First-principles data

- amorphous In-Ga mixed oxide with a molar In-to-Ga ratio of 3:1, O atom (bonded to 4 In; 3.30 Å from the defect) at an O vacancy holding two H (charge +2; as one H on metal and a hydroxyl; the missing O was bonded to 2 In and 2 Ga; nearest metals Ga at 2.0 Å, In at 2.2 Å, Ga at 2.2 Å, In at 2.7 Å and Ga at 3.4 Å): HSE06 on r2SCAN geometries (remark: such values missed their lab check; a learned potential made the glass) nuclear quadrupole coupling constant C_Q of ¹⁷O 1.93 MHz
- wurtzite AlN with Sc on 25% of the cation sites, (0001) film at +2% biaxial strain, one quasi-random Al36Sc12N48 cell: r2SCAN+rVV10 (remark: not checked against measurements) static dielectric constant in the c-plane, strain-clamped 9.35, ε33^S (static) 13.39
- calcium- and fluorine-doped TiO2 of the α-PbO2 type (1 Ca in place of titanium and 2 F in place of oxygen in 16 formula units), lowest arrangement found, stress-free, space group C2: r2SCAN+rVV10 (remark: not checked against measurements; the α-PbO2-type cell's phonons weren't tested) min. lattice const. 4.565 Å, length of the intermediate cell axis 4.943 Å, length of the longest cell axis 5.525 Å, formula-unit volume 31.16 Å^3, largest deviation of an atom from its ideal position 0.31 Å
- the gas-phase dissociative ionization e⁻ + TiCl3(StBu) → TiCl2(StBu) + Cl⁺ + 2 e⁻: B2GP-PLYP-D3(BJ)//ωB97X-D3(BJ) (remark: not checked against measurements) thermochemical reaction threshold ΔE(0 K) 17.10 eV
- non-crystalline TiO2 with 4.1 surface OH groups per square nanometer, reaction Hf(OiPr)4 → Hf(OiPr)3* + OiPr* (Hf(OiPr)4 = tetraisopropoxohafnium), 1.46 nm² cell, gas at 10 Pa: transition-state theory on HSE06-D3(BJ)//r2SCAN+rVV10 (remark: r2SCAN+rVV10 missed its lab check on sticking probabilities; a lower path may exist; one patch of a glass that a learned potential made) log10[k(250 °C)/s⁻¹] for the adsorbed precursor state reacting 8.2
- amorphous In-Ga-Zn-O (In:Ga:Zn = 2:1:1), Ga atom (with a share of the trapped electrons; neighbours O at 1.82, 1.83 and 1.91 Å; nearest metal Ga at 2.48 Å; 3.33 Å from the defect) at an O vacancy holding one H (charge -1; as H on metal; the missing O was bonded to 1 In, 1 Ga and 1 Zn; nearest metals Zn at 1.9 Å, In at 2.2 Å, Ga at 2.4 Å, Ga at 3.0 Å and Ga at 3.4 Å): r2SCAN ΔSCF (remark: not checked against measurements; a learned potential made the glass; metals trap two of the electrons, and in HSE06 such forms are almost never as stable as charge +1; includes a lasting rearrangement of the glass; without the cell's charged background, about 0.2 eV higher per unit of positive charge) ΔBE(Ga 2p) relative to the Ga mean in the defect-free film -0.59 eV
- Si0.5Ge0.5(100), with OH on each dimer's Si and H on its Ge, on alternate sides of the row, Mo atom (in Cl2HMoO2; bonded to 2 O, H and 2 Cl, and to Ge of the surface) of reacted MoO2Cl2 (split into Cl2MoO (on Ge and H) and O (on Ge and Si)), coverage 0.82 per nm²: PBEsol ΔSCF on r2SCAN+rVV10 geometries (remark: its lab check passed, but had no case like this; one random arrangement of the alloy; its calibration, in a metal, may not carry over; other products may be lower; less sure, as electrons probably drifted into a level that the hole pulls down; less sure for a transition metal in a compound) binding energy Eb of the molybdenum 3d5/2 level with respect to the vacuum level of the surface without adsorbates (calibrated to one measured line) 234.20 eV
- the gas-phase reaction Al(CH3CH(CH2)CH3)2(N(CH3)2) → Al(CH3CH(CH2)CH3)2 + N(CH3)2: a collision-limit estimate on CCSD(T)//PBE0-D3(BJ) with Lindemann falloff (remark: not checked against measurements) log10 of the upper limit to the rate constant in s⁻¹ at 300 °C in 100 Pa of N2 -16.7
- alpha-quartz SiO2, copper-nitrogen pair (Cu_i–N_O), in its lowest form at each charge: HSE (remark: the supercell may bias an open shell's anisotropy; not checked against measurements) minimum principal component of the elastic dipole tensor, charge state +2, Fermi level at the valence band maximum (positive for expansion) -2.4 eV, median eigenvalue of Pij for q = +2 and EF = Ev (positive = lattice expansion) 2.0 eV, maximum eigenvalue of the elastic dipole tensor Pij for q = +2 and EF = E_VBM (positive = expansive) 3.2 eV
- nitrided SiO2 on the polar faces of 4H-SiC, O atom (bonded to 2 Si at 1.62 to 1.63 Å with an angle of 124°; 0.9 Å into the amorphous SiO2 from the interface at the Si face (0001) of 4H-SiC) in a stack: HSE (remark: one small model of the interface) q_IAO(O) in the ground state -0.89 e
- SiBCN glass (H atomic fraction 8%, model stoichiometry Si28B24N54C8H10), reaction B-N + H2O → B-OH + H-N of one molecule with one B-N bond, at one 1.46 Å bond picked for a low transition state, with the attacked B bonded to 2 N and 1 C, and the leaving N to 1 B and 2 Si at angles of 109° and 114° to the bond: PBE0-D3(BJ) on r2SCAN+rVV10 geometries (remark: not checked against measurements; the glass is a bond-switching model; this glass's gap and easiest reactions may be those of defects) reactant complex energy with respect to the isolated molecule and the empty glass -0.70 eV
- gaseous Ir(MeCp)(chd), 10 Pa in 100 Pa of N2, chd: 1,3-cyclohexadiene: unimolecular rate theory on PBE0-D3(BJ) (remark: the same calculation in ωB97M-V missed its lab check on main-group rates; faster routes may be missing) log10 of an upper bound on the summed rates of all one-step unimolecular decomposition channels in s⁻¹ at 100 °C -33.1, log10 of an upper bound on the summed rates of all one-step unimolecular decomposition channels in s⁻¹ at 200 °C -22.1, log10 of an upper bound on the summed rates of all one-step unimolecular decomposition channels in s⁻¹ at 300 °C -14.8, log10 of an upper bound on the summed rates of all one-step unimolecular decomposition channels in s⁻¹ at 400 °C -9.7, temperature at which the upper bound on the total single-step unimolecular decomposition rate constant reaches 0.01 s⁻¹ 640 °C
- Si nitride Si-N bond cleavage by H3PO4 + H3O⁺ (Si(OH)3-NH2 cluster, water as solvent), 3 further explicit waters, etchant at 1 mol/L, its parts already together, associative path: B3LYP-D4/C-PCM (remark: this method missed its lab check; ωB97M-V's Si-N barriers are far below those from measured etch rates) increase in Gibbs energy at 25 °C across the pair of points setting the barrier in ωB97M-V 11.8 kJ mol⁻¹
- Al2SiO5 glass, reaction Si-O + HF → Si-F + H-O of one molecule with one Si-O bond, at one 1.57 Å bond picked for a low transition state, with the attacked Si bonded to 4 O, and the leaving O to 1 Si and 1 Al at an angle of 121° to the bond, with the molecule beside it, before it reacts: r2SCAN+rVV10 (remark: a learned potential made the glass; other bonds change too) Bader charge on Si at the site of attack 3.25 e, leaving O Bader charge -1.59 e, Bader charge on the F atom of the molecule -0.81 e, net atomic charge of the transferred H from Bader analysis 0.73 e
- RuAl (No. 221): PBEsol on rescaled r2SCAN geometries ΔHf -0.63 eV/atom [experiment: formation enthalpy = -120 kJ/mol]
- Mn in place of one Ta atom in the top plane of the Ta(110) surface: rev-vdW-DF2 (remark: this method missed its lab check on pure metals; a lower magnetic state may have been missed; reference state: a lower magnetic state may have been missed) segregation energy relative to the equivalent site 4.6 Å below the surface (negative if this site is favored) 0.12 eV
- α-Al2O3 (R-3c), C on Al's site next to interstitial H, charge 0, atom: O with 1 C at 1.45 Å and 3 Al at 1.92 to 2.23 Å, 1.4 Å from the defect: PBEsol ΔSCF on r2SCAN geometries (remark: such values missed their lab check) EB(O 1s) − EB(O 1s, perfect crystal) 1.30 eV
- an adatom of Bi on free-standing monolayer 2H-MoS2: r2SCAN+rVV10 (remark: the carrier is lower when delocalised; such values missed their lab check) (-1/0) thermodynamic transition level above the valence band edge 2.26 eV, (-1/0) thermodynamic transition level below the conduction band edge -0.49 eV, CTL (0/-1) w.r.t. vacuum -3.90 eV
- amorphous Si2N2O slab bearing NH2 (1.7 nm⁻²), OH (3.4 nm⁻²) and NH (3.4 nm⁻²), Mo(CO)6 adsorbed, 1.18 nm² cell: ωB97M-V//r2SCAN+rVV10 (remark: not checked against measurements; one patch of a glass that a learned potential made; the slab has a lower form) molecular adsorption energy (negative if bound) -0.68 eV
- equilibrium [GeF2(OH)3]⁻(aq) + H2O ⇌ [GeF2(OH)4]²⁻(aq) + H⁺(aq): r2SCAN-D4/SMD//B3LYP-D4 with no outer waters and a literature proton hydration energy (remark: the same calculation in ωB97M-V/SMD missed its lab check; the method's mean absolute error on like measurements is 4.0 log units) pKa value at 25 °C 17.7
- InGaZnO4 (No. 10), manganese substitutional on gallium, Ga and Zn ordered in rows, charge +2, spin 1, about Cs symmetry, nucleus: Mn with 5 O at 1.67 to 2.09 Å, part of the defect and with the most spin: DD-PBE0 on HSE06 geometries (remark: transition-metal guests' couplings missed their lab check; the orbital term is left out, and may be large) isotropic ⁵⁵Mn HFC a_iso -107 MHz, ⁵⁵Mn anisotropic hyperfine coupling b (A∥ = a + 2b) 53.1 MHz
- Ru6/Ti(0001), lowest form found, unreacted with the surface: GGA-PBEsol (remark: the same calculation in r2SCAN+rVV10 missed its lab check; the program warned about an electronic state; the slab's magnetism may be an artefact) formation energy per atom relative to the bulk metal -0.13 eV, per-atom atomisation energy of the adsorbed cluster into gas-phase atoms, leaving the clean slab 7.90 eV, energy to split into supported clusters of 4 and 2 atoms 0.05 eV, energy to split into supported clusters of 3 and 3 atoms 0.05 eV
- Mg (No. 229), r2SCAN structure: r2SCAN + Boltzmann transport with a constant mean free path (remark: this method missed its lab check; the lattice has imaginary phonons at 295 K in one or more functionals; the bands' parts of the mean Hall coefficient nearly cancel, so unequal scattering could change even its sign) apparent Hall density at T = 295 K based on the magnitude of the average RH 11.0 ×10²² cm⁻³, ratio of Hall mobility to mean free path (in nm) at 295 K 0.626 cm² V⁻¹ s⁻¹
- (111) surface of silicon with one H atop every top-layer Si atom, etch step (*Si)3SiH + Cl2(g) → (*Si)2SiHCl + *SiCl (Cl2 breaking the Si-Si back bond), 1.15 nm² cell: r2SCAN+rVV10 (remark: not checked against measurements) adsorption energy E_ads prior to reaction, with negative values for exothermic adsorption -0.23 eV, minimum ΔE_rxn over the sites sampled (separated reactants → product) -0.74 eV